DFT results

PtSi2P4 (P2/m, #10) was studied in r²SCAN+rVV10, where its mass per unit volume equals 4.67 g cm⁻³, its energy above the lowest-energy combination of other phases equals 47 meV/atom and its cohesive energy equals 4.67 eV/atom.